Simulation summary

When a missing O atom near the interface of noncrystalline Al₂O₃ with the β-Ga₂O₃(2̄01) surface (6.0 Å into the β-Ga2O3 from interface 2, at a site bonded to 4 Ga) is calculated with HISS (remark: one site in one model; a metastable level in HSE06; the same calculation in HSE06 missed its lab check), the transition level above valence band of β-Ga2O3 (+2/+1) is 4.87 eV and the transition level above valence band of β-Ga2O3 (+1/0) is 3.50 eV.